Simulation summary

With r2SCAN, we obtain for Ni$_5$Cu$_2$Be$_5$Zn$_2$ (P4/mmm) a calculated band gap E$_g$ of 0.00 eV.
Calculations on Na$_2$SrS$_2$ (P$\bar{3}$m1) with Meep, on r2SCAN with the gap of HSE06 yield a wire-grid PER at 193 nm of 35.1 dB and a transmittance of the wire-grid polariser at a wavelength of 193 nm of 28 %.
Calculations on (OF$_2$)(PF$_5$) (P1) with r2SCANh yield a mean atomic volume of 15.2 Å3/atom.
With r2SCAN, we obtain for DyLu$_3$Hg$_4$ (Im$\bar{3}$m) a mean atomic volume of 24.1 Å3/atom.
Calculations on Ag$_2$Bi$_2$WO$_7$ (Cc) with HSE06 yield a calculated minimum direct band gap of 2.88 eV.
Calculations on LaYSbS (R3m) with r2SCAN yield a calculated band gap E$_g$ of 0.00 eV.
With r2SCAN, we obtain for francium hydride (Pm$\bar{3}$m) a net magnetization of 0.00 Bohr magnetons per atom.
Calculations on Rb$_3$Cu$_5$O$_4$ (P$\bar{1}$) with r2SCAN yield a crystal density of 3.89 g/cm³, an energy above the lowest-energy combination of other phases of 37 meV per atom and a cohesion energy of 3.66 eV per atom.
With r2SCAN, we obtain for Lu$_3$Sc$_2$Ge$_3$ (P6$_3$/mcm) an energy above the lowest-energy combination of other phases of -6 meV per atom and a density of states at the Fermi level of 0.51 per eV per atom.
With HSE06, we obtain for Ag$_6$PbBr$_8$ (Fm$\bar{3}$m) a calculated band gap E$_g$ of 2.18 eV.
With r2SCAN, we obtain for the (01$\bar{1}$3) surface plane of PbBiTe$_4$ (P$\bar{3}$m1) a specific surface energy of 0.29 J m-2.
Calculations on Y$_3$NS (C2/m) (spin-orbit: if heavy) with anisotropic Eliashberg theory in r2SCAN yield an anisotropic Eliashberg T$_c$ (r2SCAN, with any spin-orbit correction) of 0.0 K.
With r2SCAN+U, we obtain for Ba3WO6 (I41/a) a modulus of rigidity of 41 GPa and an elastic modulus of 108 GPa.
Calculations on vanadyl arsenate (C2) with r2SCAN yield a modulus of rigidity of 40 GPa and an elastic modulus of 90 GPa.
Calculations on MoRe$_2$B$_6$ (Cmcm) with r2SCAN yield a net magnetization of 0.00 Bohr magnetons per atom.
Calculations on ScCm$_7$Mo$_6$O$_{30}$ (R$\bar{3}$) (temperature: 300) with r2SCAN+U (remark: without scattering by spins) yield a largest eigenvalue of κ$_{lat}$ (r2SCAN+U, phonon BTE, T = 300 K) of 1.46 W/m-K, a κ$_l$,avg (300 K, isotopically pure, BTE, r²SCAN+U) of 1.36 W/m-K, a r2SCAN+U phonon thermal conductivity in the a direction at 300 K from Boltzmann transport theory of 1.30 W/m-K, a b-axis lattice thermal conductivity κ$_l$ at T = 300 K from Boltzmann transport theory at the r²SCAN+U level of 1.30 W/m-K and a c-axis lattice thermal conductivity at 300 K from the Boltzmann transport equation with r2SCAN+U of 1.46 W/m-K.